DFT results

r2SCAN+rVV10 predicts that Ta(NMe2)5 adsorbed on bare rutile TiO2(110) (adsorbed without dissociation, 0.87/nm²) (remark: the gap nearly closes, so it's sensitive to the cell and method) has a net Bader charge on the adsorbate of 0.13 e and a vacuum level shift on adsorption of -1.02 eV.
B2GP-PLYP-D3(BJ)//ωB97X-D3(BJ) gives the gas-phase dissociative electron attachment e⁻ + Mg(OH)(OtBu) → Mg(OH) + OtBu⁻ (remark: not checked against measurements) a thermochemical threshold energy at 0 K of 2.34 eV.
RPBE//rev-vdW-DF2 predicts that the reaction Ru(chd)(CO)2* → Ru(chd)(CO)* + CO* on Ru/Si-terminated CsCl-type RuSi(110) (chd: 1,3-cyclohexadiene) has an activation barrier from the adsorbed reactant of 0.11 eV.
DFT-LDA predicts that anatase TiO$_2$:In,Sb (2 In and 2 Sb at Ti sites, 8-formula-unit cell) (lowest-energy config. found, stress σ = 0, s.g. P2221, ideal anatase axes a ≤ b) (remark: the same calculation in PBEsol on the r2SCAN+rVV10 structure missed its lab check) has an optical permittivity along a of 5.07, an optical permittivity along b of 5.07 and an optical permittivity along c of 5.07.
HSE06 hybrid DFT gives the $\mathrm{F_{O}}$–$\mathrm{Mg_{In}}$ center in bixbyite In$_2$O$_3$ in Ia$\bar{3}$, no. 206 (charge +1, spin 1/2, on the In site with 6 O at a mean 2.18 Å, about C1 symmetry, nucleus: In with 6 O at 2.13 to 2.30 Å, 4.83 Å from the atom with the most spin) (remark: the isotropic part lacks core polarization) an isotropic ¹¹⁵In hyperfine coupling a of -41.3 MHz and an axial ¹¹⁵In hyperfine coupling b (A∥ = a + 2b) of 1.23 MHz.
r2SCAN ΔSCF on r2SCAN+rVV10 geometries predicts that a surface Al atom (bonded to F and 3 O, and to F of the adsorbate; 3.5 Å below the adsorbate-free surface's top heavy atom) beside reacted MoF6 (turned into F6MoO (with O from the slab, on Al)) on amorphous Al2O3 with 7.2 F per nm² (coverage 0.90 per nm²) (remark: its lab check passed, but had no case like this; one small patch, and a learned potential made the glass; the surface is metastable, as it has a lower form; its calibration, in a metal, may not carry over; other products may be lower) has a core-level Al 2p3/2 binding energy (from the vacuum level of the adsorbate-free surface, calibrated to one measured line) of 81.49 eV.
r2SCAN+rVV10 predicts that Ruddlesden-Popper-type Sr$_3$Ti$_2$O$_7$ ((001) film, 0% epitaxial strain, I4/mmm phase, ideal RP cell axes, a ≤ b) (remark: not checked against measurements) has a lattice constant a of 3.891 Å, a lattice constant b of 3.891 Å, a lattice constant c of 20.293 Å, a volume per formula unit of 153.58 Å³ and a mean bond angle at the anions that join octahedra of 178.6 degrees.
transition-state theory on optB88-vdW//r2SCAN+rVV10 gives tetrakis(dimethylamido)hafnium adsorbed on a full inhibitor layer of butyltrihydroxysilane (bound by Si(nBu)(OH)3 + NH2* → SiC4H11O3* + NH3; 3.4 per nm²) on a-Si$_3$N$_4$ with 4.3 NH$_2$/nm² and 4.3 NH/nm² (10 Pa gas pressure, 1.16 nm² cell) (remark: not checked against measurements; one patch of a glass that a learned potential made; the slab has a lower form; with estimated vibrations) a log10 of the equilibrium fractional coverage by the intact molecule, ignoring reactions (250 °C) of -5.7.
harmonic transition-state theory on r2SCAN+rVV10//rev-vdW-DF2 predicts that the bond scission of adsorbed CH$_3$CHCH that gives CH$_3$CCH* and H* on ruthenium (10$\bar{1}$1) (remark: the same calculation in rev-vdW-DF2 missed its lab check on barriers) has a log10 of the forward rate constant in s⁻¹ (200 °C) of 12.3, a log10 of the forward rate constant in s⁻¹ (300 °C) of 12.4, a log10 of the forward rate constant in s⁻¹ (400 °C) of 12.6 and a log10 of the backward rate constant in s⁻¹ (300 °C, per site at unit coverages) of 4.8.
transition-state theory on rev-vdW-DF2//r2SCAN+rVV10 predicts that the reaction Mo(PhEt)2 → C16H19Mo* + H* (by C-H scission, on the surface's metal atoms; Mo(PhEt)2 = bis(ethylbenzene)molybdenum) at a full inhibitor layer of acetylacetone (enol) (bound by Hacac → C5H7O2* + ½ H2; 3.4 per nm²), less one molecule per cell, on bare TiN(100) (1.78 nm² cell, gas at 10 Pa) (remark: not checked against measurements; its electronic state is in doubt; with estimated vibrations) has a Arrhenius activation energy of the reaction from the adsorbed state (250 °C) of 2.04 eV, a log10 of the rate constant of the reaction from the adsorbed state in s⁻¹ (250 °C) of -6.9 and a log10 of the reaction probability per collision (250 °C) of -20.4.
r2SCAN meta-GGA gives crystalline Si$_3$Ge (P-4m2) with 3.8×10²⁰ cm⁻³ of Ga impurities at 3.12% Ge-site occupancy (periodically doped ordered alloy, neutral impurities, r2SCAN cell parameters from before doping) (remark: the same calculation in HSE06 missed its lab check) a change from spin-orbit coupling in the optical effective mass (undoped host with as many holes in rigid bands) of 8 %.
transition-state theory with Eckart tunneling on PBE0-D3(BJ)//ωB97X-D3(BJ) predicts that the gas-phase protolysis Mo(CH2CHCH2)Cp(CO)2 + N2H4 → Mo(NH2NH)Cp(CO)2 + CH3CHCH2 (remark: the same calculation in ωB97M-V missed its lab check on rates) has a log10 of the rate constant in cm³ molecule⁻¹ s⁻¹ (100 °C, high-pressure limit) of -28.7, a log10 of the rate constant in cm³ molecule⁻¹ s⁻¹ (200 °C, high-pressure limit) of -25.7, a log10 of the rate constant in cm³ molecule⁻¹ s⁻¹ (300 °C, high-pressure limit) of -23.7 and a log10 of the rate constant in cm³ molecule⁻¹ s⁻¹ (400 °C, high-pressure limit) of -22.2.
PBEsol + non-self-consistent spin-orbit coupling on rescaled r2SCAN geometries gives a freestanding 2.27-nm-thick (110)-oriented thin film of WSi$_2$ in I4/mmm, no. 139 (10 ML thick) a density of states at the Fermi level of 0.317 states/(eV atom).
rev-vdW-DF2//r2SCAN+rVV10 gives the reaction [C5H7O2]* + HfCp2Me2 → Me* + [C5H7O2]Hf(C5H5)2Me* (HfCp2Me2 = bis(cyclopentadienyl)dimethylhafnium) at a full inhibitor layer of acetylacetone (enol) (bound by Hacac + OH* → C5H7O2* + H2O; 3.3 per nm²), less one molecule per cell, on amorphous HfO2 with 6.7 OH per nm² (1.19 nm² cell) (remark: not checked against measurements; an unconfirmed saddle; one patch of a glass that a learned potential made) a transition-state energy (relative to the separated reactants) of 0.97 eV and an activation barrier (from the adsorbed state) of 1.51 eV.
B2GP-PLYP-D3(BJ)//ωB97X-D3(BJ) gives gaseous SiCl3Br (name: bromotrichlorosilane) (remark: not checked against measurements) an adiabatic electron affinity of 0.85 eV and an anion vertical detachment energy of 2.81 eV.
RPBE//rev-vdW-DF2 gives HI* dissociation into H* and I* on O-precovered, Si-terminated tetragonal MoSi$_2$(112) (14.5 O/nm²) (1.24 nm² surface supercell) (remark: the surface itself rearranges; the layer has a lower arrangement that the search missed; may include a further rebuilding of the surface) an activation barrier from the adsorbed reactant of 0.21 eV.
PBEsol ΔSCF on r2SCAN+rVV10 geometries predicts that a surface Ru atom (bonded to 6 Al and 4 Ru, and to Cl of the adsorbate; level with the adsorbate-free surface's top heavy atom; one of 4 alike) beside intact adsorbed TiCl4 on bare RuAl (110) substrate (adsorption density 1.00 nm⁻²) (remark: its lab check passed, but had no case like this; partly dissociated, with a bond stretched by over 18%; its calibration, in a metal, may not carry over; at best metastable, as a reacted form is lower) has a core-level Ru 3d5/2 binding energy (from the Fermi level, calibrated to one measured line) of 278.64 eV.
PBE0-D3(BJ) on r2SCAN+rVV10 geometries predicts that the reaction Si-N + HF → Si-F + H-N of one molecule with one Si-N bond in silicon-rich hydrogenated amorphous silicon nitride (SiN:H) with 13% H (modelled as Si52N56H16) (mean over 3 typical bonds) (remark: the same calculation in r2SCAN+rVV10 missed its lab check on reaction energies; the glass is a bond-switching model; many such bonds gave no path; at some sites the attacked bond doesn't fully break) has a reaction energy (from the free gas and the empty glass, negative if favourable) of 0.65 eV.
HSE06 hybrid DFT gives Sn_S in free-standing monolayer 2H-WS$_2$ (remark: not checked against measurements) a formation energy when neutral (from α-Sn and α-S) of 3.50 eV.
rev-vdW-DF2 on r2SCAN+rVV10 geometries predicts that Zn adatom on a free-standing 1H-MoSe$_2$ monolayer with a V_Se2 column vacancy (top and bottom Se of the same column missing) (remark: the same calculation in r2SCAN+rVV10 missed its lab check) has a binding energy (at its deepest site, against the free atom, positive if bound) of 0.25 eV, an energy relative to the free atom (at the transition state for passing through) of 2.21 eV, an energy relative to an adatom on the pristine sheet (at its deepest site) of -0.10 eV and an energy relative to an adatom on the pristine sheet (at the transition state for passing through) of 2.36 eV.
scalar-relativistic r2SCAN predicts that an isolated pair of neutral Mg and Sr atoms (lowest electronic state found, classical scattering by the repulsive part of the potential, Mg striking Sr at rest, by laboratory energy) (remark: not checked against measurements) has a nuclear stopping cross section (at 128 eV) of 165 eV Å², a nuclear stopping cross section (at 383 eV) of 264 eV Å², a nuclear stopping cross section (at 1277 eV) of 427 eV Å² and a nuclear stopping cross section (at 3832 eV) of 585 eV Å².
rev-vdW-DF2 gives NH adlayer on Si-terminated TaSi$_2$(10$\bar{1}$2) (1.53 nm² surface supercell) (remark: not checked against measurements) a mean formation energy per adsorbate (0.7 per nm², against NH3(g) and H2(g)) of -1.12 eV.
r2SCAN+rVV10 gives the reaction RuCp2 → C10H9Ru* + H* (by C-H scission; RuCp2 = bis(cyclopentadienyl)ruthenium) at a full inhibitor layer of ethanol (bound by EtOH → C2H5O* + ½ H2; 4.7 per nm²), less one molecule per cell, on bare Cu(111) (1.48 nm² cell) (remark: not checked against measurements; the inhibitors move aside, over an unknown barrier) a reaction energy (from the separated reactants to the adsorbed products) of -0.11 eV.
r2SCAN+rVV10 gives CaTiO$_3$ crystallized in a perovskite lattice ((001) film clamped to the lattice of SrMoO3, space group Pmn21) (remark: not checked against measurements) a mean bond length of Ca of 2.497 Å, a shortest bond of Ca of 2.299 Å, an effective coordination number of Ca of 7.6, a largest displacement of Ca from its ideal site of 0.32 Å, a mean bond length of Ti of 1.924 Å and a shortest bond of Ti of 1.857 Å.